DFT results

Cs2SiCl3F3 in No. 42; r2SCAN+rVV10 (remark: doubtful: it includes the strain energy of another functional's geometry); E_mix (ref. Cs2SiF6 and Cs2SiCl6, both Fm-3m): 24.52 meV per atom